SnMnBi2O6 (space group R3) by r²SCAN+U => spacing between the uppermost valence band and the next one of like spin 0.13 eV
Na3Cr3TiO8 (space group R-3m) by r²SCAN+U => formation energy -2.47 eV atom⁻¹